Simulation summary

1. breakup of the free negative ion MnH2⁻ into MnH⁻ and H fragments: ωB97M-V//ωB97X-D3(BJ) (remark: not checked against measurements) D(0 K) 2.68 eV
2. bare Cu(111), WCl5 adsorbed, 0.88 nm² cell: rev-vdW-DF2//r2SCAN+rVV10 (remark: this method missed its lab check on desorption) adsorption energy for molecular (undissociated) adsorption, negative if favourable -1.92 eV
3. InF⁺ + F dissociation pathway of isolated InF2⁺: ωB97M-V//ωB97X-D3(BJ) (remark: not checked against measurements) D(0 K) 3.57 eV
4. interfacial H interstitial in the coincidence cell of tetragonal MoSi2(110) on Ta-terminated WC-type TaN(0001), most stable interstitial site, 0.71 nm² per solute atom, 4:9 coincidence of surface unit cells, 0.1° in-plane rotation, strain in TaN of 2.8% and 2.5%: DFT-r2SCAN (remark: not checked against measurements; an idealized interface, with no sites tried inside the TaN) interstitial segregation energy with respect to bulk MoSi2 (negative if segregation is exothermic) -1.16 eV
5. the reaction NH* + O* → OH* + N* on Mo/N-terminated β-Mo2N(001): optB88-vdW//rev-vdW-DF2 (remark: the same calculation in rev-vdW-DF2 missed its lab check; the barrier may be too low, as DFT didn't follow the whole path; a much lower path may exist) activation barrier with respect to the separately adsorbed reactants 1.34 eV
6. CsCl-type RuAl(110) roughened by a half-monolayer strip of its own atoms between two straight steps, steps about 12.7 Å apart, 76 Å² surface cell: PBEsol + Boltzmann transport (remark: the same calculation in r2SCAN missed its lab check on pure metals) fraction of drift momentum lost in surface scattering, 1 - p (0 if specular) 0.645, one surface's contribution to (ρ − ρ_0)d in a thick film, averaged over all current directions 7.01 μΩ cm nm, thick-film resistivity increase times thickness per surface for current along [001], parallel to the steps 1.45 μΩ cm nm, Δρ·d per surface (thick-film limit, current along [1-10], across the steps) 12.57 μΩ cm nm
7. amorphous In-Ga-Zn oxide (In:Ga:Zn = 3:1:2), O atom (bonded to 2 In and 1 Ga; 3.36 Å from the defect) at an O vacancy (charge 0; the missing O was bonded to 1 In, 1 Ga and 2 Zn; nearest metals In at 1.4 Å, Zn at 1.8 Å, Zn at 2.6 Å, Ga at 3.0 Å and Ga at 3.6 Å): DFT-r2SCAN (remark: not checked against measurements; a learned potential made the glass; with the core hole its sign may differ) initial-state O 1s core-level shift (CLS) from the mean O binding energy in the defect-free film -0.04 eV, change in the atom's initial-state O 1s binding energy on introducing the defect -0.47 eV
8. SiOCH model surface of methylated a-SiO2 (2.8 Si-CH3/nm², 1.4 OH/nm²), bis(ethylcyclopentadienyl)ruthenium adsorbed on a full inhibitor layer of bis(dimethylamino)dimethylsilane (bound by SiMe2(NMe2)2 + H* → SiC4H12N* + C2H7N; 0.7 per nm²), in-plane cell area 1.45 nm², pressure of the gas 10 Pa: transition-state theory on optB88-vdW//r2SCAN+rVV10 (remark: not checked against measurements; one patch of a glass that a learned potential made; the slab may have a lower form; with estimated vibrations) log10 θ_mol,eq (fractional, non-reactive) at 250 °C -5.3
9. Ru/Mo(110), single adatom at a close-packed step: DFT-PBEsol E(step foot) − E(terrace) -0.336 eV
10. O3 adsorbed on Ru(0001) precovered with 0.6 cymene per nm², 1.59 nm² cell, cymene: p-cymene: rev-vdW-DF2 (remark: this method missed its lab check on clean surfaces; includes a transfer of charge that depends on the cell, and is probably overstated; an adsorbed state may be short-lived; only a state on top of the layer, and a chemisorbed one may have been missed; it may split as it lands) energy of adsorption (negative = exothermic) -0.72 eV
11. gas-phase dissociation CuH(dmap) → Cu(dmap) + H, dmap: 1-dimethylamino-2-propoxo: PBE0-D3(BJ)//ωB97X-D3(BJ) (remark: not checked against measurements; the double hybrid and the other functionals disagree) bond dissociation energy at 0 K 2.38 eV
12. AlN in P6_3mc, hexagonal, ordered substitutional alloy with C occupying 1/8 of the Al sites, hexagonal wurtzite, P3m1-symmetric Al7CN8 cell with no net charge, stretched along [0001], free of lateral and shear stress: DFT-r2SCAN (remark: run without spin, though a magnetic state lies lower at the highest stress) length of the most stretched C–N bond at 8.1% tensile strain 1.716 angstrom, length of the most stretched C–N bond at 8.4% tensile strain 1.769 angstrom